Calculated properties

| compound | symmetry | case | theory | remark | surface energy [J/m²] |
|---|---|---|---|---|---|
| cubic Ge<sub>2</sub>Ru(111) slab | Fm-3m, No. 225 | film 16.9 angstroms in thickness | MACE-MPA-0 (machine-learned potential) | - | 0.58 |
| orthorhombic Ir<sub>3</sub>Pt(010) slab | Pmmn, No. 59 | film 7.7 angstroms in thickness | PET-OMAD-S (machine-learned potential) | - | 2.79 |
| monoclinic GeRe<sub>2</sub>Si(100) slab | P2<sub>1</sub>, No. 4 | film 4.9 angstroms in thickness | PET-OMat-S (machine-learned potential) | - | 1.51 |
| orthorhombic GeNi(001) slab | Pnma, No. 62 | film 11.7 angstroms in thickness | PET-OMat-S (machine-learned potential) | - | 1.24 |
| GaAl3Sb4 | R3m | (11-20) surface, 4.4 Å film | LDA | doubtful: it includes the strain energy of another functional's geometry | 0.61 |
| orthorhombic CaLiN(010) slab | Pnma, No. 62 | film 3.6 angstroms in thickness | PBEsol | - | 0.87 |
| C54-Si<sub>2</sub>Ti(010) slab | - | film 10.2 angstroms in thickness | PBEsol | - | 2.18 |
| monoclinic Pb<sub>2</sub>SSe(010) slab | C2/m, No. 12 | film 8.4 angstroms in thickness | PBEsol | doubtful: it includes the strain energy of another functional's geometry | 0.45 |